Y6PAs5 in C2/m, #12 | BLYP | density of states within about 0.4 eV of the Fermi energy: 0.101 states/eV per atom
SiTe in R-3m, sheet, 3 layers | HISS | calculated band-gap energy: 0.00 eV [measured: bulk SiTe (amorphous): optical gap 1.24 eV (mobility edge to mobility edge transition, pump-probe reflectivity)]